Calculated properties

Ca2BiSb (R3m) | HSE12s | DOS near E_F (about ±0.4 eV) 0.096 states/eV per atom
C1 Ga1 Nb1 Ti1 (#186), substitutional Al impurity at the Ga site, 12.5% Al doping | rev-vdW-DF2 | DOS near E_F (about ±0.4 eV) 0.342 states/eV per atom
Mo2 O8 Zr1 (#12), substitutional Hf impurity at the Zr site, site fraction 1/4 | MS1 (remark: doubtful: it includes the strain energy of another functional's geometry) | substitutional energy -0.83 eV
Ca1 Ga3 Zn1 (#119), (100) surface, 6.2 Å thick film | LDA (remark: doubtful) | DOS near E_F (about ±0.2 eV) 0.542 states/eV per atom
Ca2 P3 Pt7 Zn1 (#119), substitutional Au impurity at the Pt site (site 1 of 4), site fraction 1/14 | HISS | DOS near E_F (about ±0.4 eV) 0.231 states/eV per atom
As1 Cu1 Te3 (#36), (010) surface, 9.3 Å thick film | PBEsol | E_surf 0.26 J/m^2
Nb1 W2 (#65) | MS-PBEl | calculated bandgap energy 0.00 eV
Au4 Bi1 In1 Sb2 (#139), substitutional Ag impurity at the Bi site, site fraction 1/4 | HSE06 | DOS near E_F (about ±0.4 eV) 0.421 states/eV per atom
Hf1 Nb2 Se6, nanosheet | r²SCAN | unit-cell parameter a 3.599 Å | b lattice parameter 18.76 Å | vertical height h between the lowest and highest atoms 3.340 Å
As2 Ca1 La1 Pd2 (#164), neutral vacant Pd site, 24-atom supercell | PBEsol | DOS near E_F (about ±0.4 eV) 0.373 states/eV per atom
Fe9 Ge8 Re1 (#189), far configuration | HSE06 (remark: doubtful: it includes the strain energy of another functional's geometry) | binding energy E_b of the defect pair (negative for attraction) 0.279 eV
β-WP₂, substitutional C impurity at the P site (5-fold site), 12.5% C doping | r2SCAN+SOC | DOS near E_F (about ±0.4 eV) 0.233 states/eV per atom